monoclinic CaLaMnMoO6 [#7] / r2SCAN+U shifted to the HSE06 gap / n(0) 2.32 / electronic part of the relative permittivity (εel) 5.39 / refractive index at 589 nm 2.56 / birefringence in the long-wavelength limit 0.107 / birefringence at 589 nm 0.173 / direct-transition absorption onset at α = 1 × 10⁴ cm⁻¹ 1.91 eV